1. Co2CrS4 [P-42m]: rVV10 C13 20.15 GPa, C33 31.33 GPa, C44 5.32 GPa, highest phonon frequency at q = 0 for the cell used in the calculation 465.6 cm⁻¹, largest single-site spin moment (m_max) 0.750 Bohr magnetons, Hill-averaged Poisson ratio 0.315
2. Co11Cu3 [P-6m2]: GGA-PBEsol C13 119.1 GPa, C33 398.0 GPa, C44 80.35 GPa, largest single-site spin moment (m_max) 1.620 Bohr magnetons, Hill-averaged Poisson ratio 0.316
3. Ga7AlP4As4 [P3m1]: GGA-PBEsol C13 33.38 GPa, C33 169.7 GPa, C44 37.20 GPa, Hill-averaged Poisson ratio 0.249, theoretical Vickers hardness (Hv, empirical model) 6.974 GPa
4. FeCo3 [I4/mmm]: GGA-PBEsol C13 193.6 GPa, C33 303.5 GPa, C44 148.4 GPa, largest single-site spin moment (m_max) 2.550 Bohr magnetons, Hill-averaged Poisson ratio 0.310, longitudinal sound velocity vl (polycrystalline) 6.312 km/s
5. NbMnAs [P-62m]: GGA-PBEsol (remark: not the ground state) C13 176.7 GPa, C33 293.9 GPa, C44 127.0 GPa, largest single-site spin moment (m_max) 1.408 Bohr magnetons, Hill-averaged Poisson ratio 0.310, longitudinal sound velocity vl (polycrystalline) 6.152 km/s
6. ordered ScTe0.5Se0.5 [R-3m]: GGA-PBEsol C13 59.49 GPa, C33 124.3 GPa, C44 60.52 GPa, Hill-averaged Poisson ratio 0.296, longitudinal sound velocity vl (polycrystalline) 4.796 km/s, transverse elastic wave velocity in the polycrystal 2.579 km/s
7. Ru2Ni3Cu2 [R-3m]: GGA-PBEsol C13 129.8 GPa, C33 386.3 GPa, C44 85.14 GPa, largest single-site spin moment (m_max) 0.674 Bohr magnetons, Hill-averaged Poisson ratio 0.319, longitudinal sound velocity vl (polycrystalline) 5.859 km/s
8. Zn6Se5Te [P31m]: GGA-PBEsol C13 37.07 GPa, C33 120.8 GPa, C44 22.46 GPa, Hill-averaged Poisson ratio 0.312, longitudinal sound velocity vl (polycrystalline) 4.266 km/s, transverse elastic wave velocity in the polycrystal 2.228 km/s
9. ZrCoHg [P-62m]: GGA-PBEsol C13 133.8 GPa, C33 162.6 GPa, C44 76.57 GPa, highest phonon frequency at q = 0 for the cell used in the calculation 223.7 cm⁻¹, Hill-averaged Poisson ratio 0.414
10. CaLa2ZrO6 [R-3]: GGA-PBEsol C13 40.19 GPa, C33 139.4 GPa, C44 47.78 GPa, Hill-averaged Poisson ratio 0.263, longitudinal sound velocity vl (polycrystalline) 5.522 km/s, transverse elastic wave velocity in the polycrystal 3.130 km/s
11. Co5Pt4 [I4/mmm]: GGA-PBEsol C13 195.0 GPa, C33 341.9 GPa, C44 159.4 GPa, largest single-site spin moment (m_max) 1.850 Bohr magnetons, Hill-averaged Poisson ratio 0.302, longitudinal sound velocity vl (polycrystalline) 5.044 km/s
12. Fe8Co [I4/mmm]: GGA-PBEsol C13 160.5 GPa, C33 312.0 GPa, C44 121.6 GPa, largest single-site spin moment (m_max) 2.405 Bohr magnetons, Hill-averaged Poisson ratio 0.293, longitudinal sound velocity vl (polycrystalline) 6.350 km/s
13. MgRh2Ni [I-4m2]: GGA-PBEsol C13 149.1 GPa, C33 273.0 GPa, C44 112.2 GPa, Hill-averaged Poisson ratio 0.310, longitudinal sound velocity vl (polycrystalline) 5.695 km/s, transverse elastic wave velocity in the polycrystal 2.986 km/s
14. Ti2NbCo [P4/mmm]: GGA-PBEsol C13 137.2 GPa, C33 183.5 GPa, C44 70.85 GPa, Hill-averaged Poisson ratio 0.385, longitudinal sound velocity vl (polycrystalline) 5.606 km/s, transverse elastic wave velocity in the polycrystal 2.427 km/s
15. Nb2Ru [I4/mmm]: GGA-PBEsol C13 162.8 GPa, C33 347.8 GPa, C44 72.02 GPa, Hill-averaged Poisson ratio 0.380, longitudinal sound velocity vl (polycrystalline) 5.642 km/s, transverse elastic wave velocity in the polycrystal 2.482 km/s
16. In2Ga4P5As [P3m1]: GGA-PBEsol C13 38.69 GPa, C33 153.0 GPa, C44 37.51 GPa, Hill-averaged Poisson ratio 0.261, theoretical Vickers hardness (Hv, empirical model) 6.390 GPa